GaVMoF$_6$ (R3m) | r²SCAN+U | maximum local magnetic moment 2.25 μ_B | magnetization 0.00 T | magnetic energy difference ΔE = E$_{other}$ − E$_{FM}$ (lowest-energy other order) -50.2 meV per magnetic atom
TiTaC2 (R-3m) | DFT-PBE | calculated E$_{gap}$ 0.0 eV
Ba$_2$ScSbO$_6$ (Fm$\bar{3}$m) | DFT-r2SCAN | atomic volume 14 Å3/atom
Rb$_2$BaW$_2$O$_8$ (R$\bar{3}$m) | DFT-r2SCAN | total magnetic moment per atom 0.0 μB per atom
lead sulfide (PbS) (I4$_1$/amd) | r²SCAN+rVV10 | calculated E$_{gap}$ 1.4 eV [expt.: PbS (rock salt): band gap 0.4 eV (end member of PbS-SrS alloy series)]
CrSe (P42/mmc) | DFT-HSE06 | calculated min. direct gap 2.08 eV
Rb2HfOF4 (Pnma) | DFT-r2SCAN | electronic part of the relative permittivity at the r²SCAN level 2.38
Cs$_2$AgCoBr$_6$ (I4/mmm) | r²SCAN+rVV10 | maximum local magnetic moment 2.20 μ_B | unsigned degree of spin polarisation at E$_F$ 100 %
Ta$_4$AlC$_3$ (P6$_3$/mmc) | DFT-PBE | total magnetic moment per atom 0.0 μB per atom
K3TlO3 (C2/m) | DFT-r2SCAN | calculated min. direct gap 1.85 eV
Cs2PoTeO6 (Fm-3m) | r²SCAN+rVV10 | total magnetic moment per atom 0.0 μB per atom
YNI (C2/m) | r²SCAN+rVV10 | formation energy per atom -1.5 eV per atom